Simulation summary

* adsorbate-free GaSb(110), etch step *Ga + *SbH2 + HCl(g) → *Ga-Cl + SbH3(g) (HCl turning SbH2 into SbH3; once the site has reacted with 2 HCl), 1.58 nm² surface cell: HSE06-D3(BJ)//r2SCAN+rVV10 (remark: not checked against measurements; a better way to the gas may need less; a higher saddle may lie on the way; the saddle covers only a later part of the step) overall barrier height (greatest energy of any state above any preceding one, desorption steps included) 1.76 eV
* beta-silicon nitride, germanium–hafnium defect pair (GeSi–HfSi), spin-polarized, total moment 0 μB at charge state 0 and 1 μB at charge state -1: DD-r2SCAN (remark: one charge is never the lowest (negative U); the pair isn't bound at some charges; such values missed their lab check) ΔE_rel at q = 0, initial geometry q = -1 1.17 eV, Huang-Rhys parameter for charge state 0, from the relaxed geometry of charge state -1 27, ħω_eff, charge state q = 0, along the 0/-1 configuration coordinate 38 meV, ΔE_rel at q = -1, initial geometry q = 0 0.94 eV, Huang-Rhys parameter for charge state -1, from the relaxed geometry of charge state 0 23, ħω_eff, charge state q = -1, along the 0/-1 configuration coordinate 35 meV
* baddeleyite-type hafnia, carbon–lanthanum defect pair (CO–LaHf), O site type: 3 × Hf at mean 2.08 Å, spin polarization 0 μB at q = +3 and 1 μB at q = +2: DD-r2SCAN (remark: it has rearranged away from the named sites; the host also self-traps holes; such values missed their lab check) vertical transition energy for radiative hole capture, initial charge state +2 1.81 eV, vertical hole photoionization energy of the defect in charge state +3 4.78 eV
* 4H-silicon carbide [P63mc], chlorine–fluorine defect pair (Cl_C–F_i), 4H structure, defect charge +1, electron spin 1/2, hexagonal carbon lattice position, roughly C1 symmetry: r2SCAN on HSE06 geometries total carbon spin population 0.25 electrons, total chlorine spin population 0.02 electrons, total fluorine spin population 0.01 electrons, total silicon spin population 0.73 electrons